Simulation summary

Ir3Se8 (R-3)
functional: RPBE
remark: +0.98 eV on another face
RPBE-calculated oxygen adsorption energy ΔE_O*: 1.85 eV

Ir₃Si(101) slab (#140)
functional: RPBE
RPBE-calculated oxygen adsorption energy ΔE_O*: 0.63 eV
RPBE-calculated nitrogen adsorption energy ΔE_N*: -0.19 eV
difference in energy of adsorption (N minus O) at the GGA-RPBE level: -0.821 eV

Fe₃MnTi₂(101̄0) slab (#194)
functional: RPBE
RPBE-calculated oxygen adsorption energy ΔE_O*: -2.59 eV

InMg₃(0001) slab (#194)
functional: RPBE
RPBE-calculated oxygen adsorption energy ΔE_O*: -1.70 eV

In₃Rh₆Fe(010) slab (#11)
functional: RPBE
RPBE-calculated oxygen adsorption energy ΔE_O*: 0.45 eV
adsorption energy of CO calculated with the RPBE functional: -1.88 eV
RPBE adsorption energy of O relative to that of CO: 2.34 eV

Cu₂SeCl(101) slab (#122)
functional: RPBE
remark: relaxed again to a c axis 10% longer than its try's
RPBE-calculated oxygen adsorption energy ΔE_O*: 2.01 eV
adsorption energy of CO calculated with the RPBE functional: -0.53 eV
RPBE adsorption energy of O relative to that of CO: 2.54 eV

HgCuTe₂(103) slab (#122)
functional: RPBE
remark: relaxed again to a volume 14% larger than its try's
RPBE-calculated oxygen adsorption energy ΔE_O*: 1.91 eV
adsorption energy of CO calculated with the RPBE functional: -0.32 eV
RPBE adsorption energy of O relative to that of CO: 2.23 eV

LaNiSn2 (Cmcm), (131) surface
functional: RPBE
RPBE-calculated oxygen adsorption energy ΔE_O*: -0.84 eV
adsorption energy of CO calculated with the RPBE functional: -1.29 eV
RPBE adsorption energy of O relative to that of CO: 0.45 eV

Pd₈Ge₂As (#167), slab: large
functional: RPBE
remark: +1.35 eV on another face
RPBE-calculated oxygen adsorption energy ΔE_O*: 1.13 eV

Ga₃RuZr₂(101̄0) slab (#194)
functional: RPBE
RPBE-calculated oxygen adsorption energy ΔE_O*: -2.608 eV

V₂La₃N₆(103) slab (#139), slab: large
functional: RPBE
RPBE-calculated oxygen adsorption energy ΔE_O*: -2.163 eV

L12 GaFe₃(111) slab
functional: RPBE
RPBE-calculated oxygen adsorption energy ΔE_O*: -0.24 eV